Task: estimate the r2SCAN+rVV10 result for adsorbed AlCl₃ on bare Al(111) (molecularly adsorbed at 0.91 per nm²).
Answer: deformation energy of the surface 0.10 eV, deformation energy of the adsorbate 1.43 eV, interaction energy of the deformed adsorbate and surface -2.75 eV, nonlocal dispersion term of the adsorption energy -0.31 eV, zero-point energy change on adsorption 0.01 eV and highest harmonic wavenumber of the adsorbate 531 cm-1

Task: estimate the r2SCAN+rVV10 result for H on Cl-saturated Ge(100)-2×1 (one Cl per dimer atom) (at an adsorbate coverage of 0.78 per square nanometre) (remark: distant slab atoms move, so it may depend on the cell's size; a bond of the surface opens).
Answer: deformation energy of the surface 2.07 eV, interaction energy of the deformed adsorbate and surface -3.53 eV, nonlocal dispersion term of the adsorption energy -0.06 eV, zero-point energy change on adsorption 0.21 eV and highest harmonic wavenumber of the adsorbate 2089 cm-1

Task: estimate the r2SCAN+rVV10 result for imidazole adsorbed on Ru(0001), with a quarter layer of O in hcp hollows (2×2) (coverage 0.99 per nm², intact).
Answer: deformation energy of the surface 0.08 eV, deformation energy of the adsorbate 0.04 eV, interaction energy of the deformed adsorbate and surface -1.88 eV and nonlocal dispersion term of the adsorption energy -0.41 eV

Q: What does r2SCAN+rVV10 give for AlMe3 adsorbed on bare NiSi(010), in the setting Pnma, whose b is the shortest axis (adsorbed without dissociation, 0.89/nm²) (remark: the thin slab distorts; the surface is metastable, as it has a lower form; at best metastable, as a reacted form is lower in r2SCAN+rVV10)?
A: The deformation energy of the surface is 0.52 eV, the deformation energy of the adsorbate is 1.52 eV, the interaction energy of the deformed adsorbate and surface is -3.33 eV and the nonlocal dispersion term of the adsorption energy is -0.46 eV.

Q: What does r2SCAN+rVV10 give for the HCOOH/CoSi$_{2}$(111) adsorption system, bare substrate with Si-Co-Si trilayer termination (adsorbed without dissociation, 0.91/nm²) (remark: at best metastable, as a reacted form is lower in r2SCAN+rVV10)?
A: The deformation energy of the surface is 0.05 eV, the deformation energy of the adsorbate is 0.31 eV, the interaction energy of the deformed adsorbate and surface is -1.23 eV, the nonlocal dispersion term of the adsorption energy is -0.22 eV, the zero-point energy change on adsorption is -0.01 eV and the highest harmonic wavenumber of the adsorbate is 3122 cm-1.

Q: What does r2SCAN+rVV10 give for acetylacetone (enol) adsorbed on amorphous HfO2 with 6.7 F per nm² (adsorbed without dissociation, 0.84/nm²) (remark: one small patch, and a learned potential made the glass; the surface is metastable, as it has a lower form)?
A: The deformation energy of the surface is 0.26 eV, the deformation energy of the adsorbate is 0.12 eV, the interaction energy of the deformed adsorbate and surface is -2.09 eV and the nonlocal dispersion term of the adsorption energy is -0.53 eV.

Q: What does r2SCAN+rVV10 give for SiH$_{2}$ on amorphous Al$_{2}$O$_{3}$ with 7.2 OH/nm² (adsorbed without dissociation, 0.90/nm²) (remark: one small patch, and a learned potential made the glass; the surface is metastable, as it has a lower form; at best metastable, as a reacted form is lower in r2SCAN+rVV10; a bond of the surface opens)?
A: The deformation energy of the surface is 0.56 eV, the deformation energy of the adsorbate is 0.02 eV, the interaction energy of the deformed adsorbate and surface is -2.76 eV, the nonlocal dispersion term of the adsorption energy is -0.23 eV, the zero-point energy change on adsorption is 0.14 eV and the highest harmonic wavenumber of the adsorbate is 2051 cm-1.

Task: estimate the r2SCAN+rVV10 result for Ta(NMe2)5 adsorbed on Si(100)-(2×1), with one OH and one H on each dimer, and every OH on the same side of the row (coverage 0.85 per nm², intact).
Answer: deformation energy of the surface 0.19 eV, deformation energy of the adsorbate 0.73 eV, interaction energy of the deformed adsorbate and surface -1.81 eV and nonlocal dispersion term of the adsorption energy -0.82 eV

Task: estimate the r2SCAN+rVV10 result for H2S adsorbed on bare C54-TiSi2(001) (coverage 0.64 per nm², intact) (remark: the thin slab distorts; the surface is metastable, as it has a lower form; at best metastable, as a reacted form is lower in r2SCAN+rVV10).
Answer: deformation energy of the surface 0.02 eV, deformation energy of the adsorbate 0.00 eV, interaction energy of the deformed adsorbate and surface -0.94 eV, nonlocal dispersion term of the adsorption energy -0.17 eV, zero-point energy change on adsorption 0.07 eV and highest harmonic wavenumber of the adsorbate 2617 cm-1

Task: estimate the r2SCAN+rVV10 result for O$_{3}$ adsorbate on a clean amorphous InGaZnO$_{4}$ substrate (adsorbed without dissociation, 0.86/nm²) (remark: the gap nearly closes, so it's sensitive to the cell and method; one small patch, and a learned potential made the glass).
Answer: deformation energy of the surface 0.49 eV, deformation energy of the adsorbate 0.16 eV, interaction energy of the deformed adsorbate and surface -1.67 eV, nonlocal dispersion term of the adsorption energy -0.17 eV, zero-point energy change on adsorption 0.03 eV and highest harmonic wavenumber of the adsorbate 1033 cm-1

Task: estimate the r2SCAN+rVV10 result for HfCp(NMe2)3 adsorbed on amorphous SiO2 with 4.1 Si-CH3 per nm² (adsorbed without dissociation, 0.69/nm²) (remark: one small patch, and a learned potential made the glass).
Answer: deformation energy of the surface 0.01 eV, deformation energy of the adsorbate 0.05 eV, interaction energy of the deformed adsorbate and surface -0.81 eV and nonlocal dispersion term of the adsorption energy -0.57 eV

Q: What does r2SCAN+rVV10 give for HBr adsorbed on fluorinated β-Ga2O3(010), with 2.9 terminal F and 8.7 bridging F per nm² (coverage 0.73 per nm², intact) (remark: the surface is metastable, as it has a lower form; at best metastable, as a reacted form is lower in r2SCAN+rVV10)?
A: The deformation energy of the surface is 0.25 eV, the deformation energy of the adsorbate is 0.02 eV, the interaction energy of the deformed adsorbate and surface is -1.01 eV, the nonlocal dispersion term of the adsorption energy is -0.21 eV, the zero-point energy change on adsorption is 0.05 eV and the highest harmonic wavenumber of the adsorbate is 2156 cm-1.